Within anisotropic Eliashberg theory in r2SCAN, V3WAl2C2 (P3m1, no. 156) is found to have a superconducting temperature by anisotropic Eliashberg theory in r2SCAN of 0.0 K. Within DFT (r2SCAN), Ti4GaN2 (Cmcm, no. 63) is found to have a plasma energy in r2SCAN of 3.07 eV, a resistivity at 300 K of a square wire 8 nm wide in r2SCAN of 26.4 μΩ cm, a phonon-limited resistivity at 77 K by Ziman's formula in r2SCAN of 2.95 μΩ cm, a Drude lifetime of the electrons at 300 K in r2SCAN of 14.4 fs, a rise of the phonon-limited resistivity with temperature at 300 K in r2SCAN of 0.431 % per K and a ratio of the highest to the lowest resistivity by direction in r2SCAN of 4.07.